DFT results

At the PBE level, O-site F (site 2 of 2) in BaO2 (No. 62) (1 in every 16 substituted) shows a net spin moment of the cell of 1 μB and a largest spin moment on one atom of 0.138 μB.
At the r²SCAN+D3(BJ)-ATM level, a neutral Sr vacancy in Sr2HfSnO6 (No. 12) (simulation box of 30 atoms) shows a net spin moment of the cell of 1.999 μB and a largest spin moment on one atom of 0.187 μB.
At the PBE level, Si-site Al in Mg2GeSiN4 (No. 7) (1 in every 4 substituted) (remark: doubtful: the moment doesn't fit the electron count, so bands are partly filled on this k-mesh) shows a net spin moment of the cell of 0.871 μB and a largest spin moment on one atom of 0.090 μB.
According to PBEsol, a neutral Th vacancy in cotunnite-type ThO2 (simulation box of 24 atoms) has a net spin moment of the cell of 3.974 μB and a largest spin moment on one atom of 0.731 μB.
At the revPBE+D3(BJ) level, Cd substituting for In in InGaAlN3 (Imm2) (1 in 5) shows a net spin moment of the cell of 0.975 μB and a largest spin moment on one atom of 0.081 μB.
According to LDA, W-site vanadium in 2H-WSe2 (No. 194) (1 in every 8 substituted) (remark: doubtful) has a net spin moment of the cell of 0.253 μB and a largest spin moment on one atom of 0.116 μB.
According to r²SCAN+D3(BJ)-ATM, Sn-site In in SnF4 (No. 139) (1 in every 5 substituted) has a net spin moment of the cell of 1 μB and a largest spin moment on one atom of 0.289 μB.
According to PBE, Te-site I in a sheet of ordered AlTe0.5Se0.5 (1 in every 9 substituted) has a net spin moment of the cell of 1 μB and a largest spin moment on one atom of 0.010 μB.